Computed values

Crystal; Case; Method; Remark; ΔE_B(C 1s) vs. C bonded to H, 2 C and Hf in HfCp(NMe2)3(g) [eV]
α-cristobalite SiO2(101) surface with 4.9 single silanol groups per nm²; "C atom (in C8H12HfNO2; bonded to H, 2 C and Hf; one of 5 alike) of the adsorbed product of the step O-Hf(C5H5)(NMe2)2* + HCOOH → O-Hf(C5H5)(NMe2)(O2CH)* + HNMe2 (earlier: HfCp(NMe2)3 binds at O-H and loses NMe2 as HNMe2), coverage 0.61 per nm²"; PBEsol ΔSCF on r2SCAN+rVV10 geometries; "not checked against measurements; the product may have lower forms"; 0.34